SbInSeTe2 [R3m], sheet, 1 layer | DFT (LDA) (remark: doubtful) | VBM depth below vacuum 5.00 eV
Ge2CO2 [I-4m2], 2D sheet, 2 layers | PBE+D3(BJ) | VBM depth below vacuum 7.57 eV